wurtzite zinc oxide, vanadium at the zinc position, charge +1, spin 1, about C3v symmetry, nucleus: Zn with 4 O at 1.96 to 2.02 Å, 3.26 Å from the atom with the most spin, mean of 3 alike by r²SCAN on HSE06 geometries (remark: the isotropic part lacks core polarization) => isotropic ⁶⁷Zn hyperfine coupling a 3.30 MHz, axial ⁶⁷Zn hyperfine coupling b (A∥ = a + 2b) 0.15 MHz